| Crystal | Space group | Case | Functional | CBM depth below vacuum [eV] | experiment |
|---|---|---|---|---|---|
| zinc-blende FeN | F$\bar{4}$3m, cubic | (110) face, 6.0 Å thick | WC | 5.02 | - |
| zinc-blende GaP | F-43m | (110) surface, 3.9 Å film | HSE06@PBE | 3.45 | electron affinity = 3.45 eV (single crystal, (110) face, cleaved surface, approximate preliminary value, photoemission) |